At the B3LYP-D4/C-PCM level, the aqueous cleavage of the Si-N bond of Si(SiH3)(NH2)2-NHSiH3 (a cluster model of silicon-rich nitride) by water (helped by H3PO4) (3 further explicit waters, etchant at 1 mol/L, associative path) (remark: this method missed its lab check; probably overstates the barrier, as another protonated group would leave first; another of the molecules may react from a side branch more easily; ωB97M-V's Si-N barriers are far below those from measured etch rates) shows a ΔG at 25 °C from the lower to the upper of the two points defining the ωB97M-V barrier of 26.3 kJ/mol.
According to B3LYP-D4/C-PCM, the reaction of the F⁻ anion with TaO(OH)₂–OTaO(OH)₂ (model compound for Ta₂O₅) that cleaves the Ta–O linkage in water (1 further explicit water, etchant at 1 mol/L, a path on which the metal first binds the new group) (remark: this method missed its lab check; the metal has fewer neighbors than in many solids, so may react far more easily than its film; the metal may hold too few waters; with so few waters the barrier may be far off; ωB97M-V's barriers on metals are below measured ones; forms with a further bridge, which can be much lower, were left out) has a ΔG at 25 °C from the lower to the upper of the two points defining the ωB97M-V barrier of 38.9 kJ/mol.
According to B3LYP-D4/C-PCM, cleavage of the Si-C bond in Si(OH)₃-CH₂F by aqueous HF₂⁻, a cluster model for as-deposited and plasma-treated low-k dielectrics (3 further explicit waters, etchant at 1 mol/L, associative path) (remark: this method missed its lab check; B3LYP-D4 and ωB97M-V disagree, so the saddle may be misplaced) has a ΔG at 25 °C from the lower to the upper of the two points defining the ωB97M-V barrier of 161.7 kJ/mol.
According to B3LYP-D4/C-PCM, the aqueous cleavage of the Si-P bond of SiF3-PH2 (a cluster model of phosphorus-doped silicon) by F⁻ (3 further explicit waters, etchant at 1 mol/L, associative path) (remark: this method missed its lab check) has a ΔG at 25 °C from the lower to the upper of the two points defining the ωB97M-V barrier of 53.5 kJ/mol.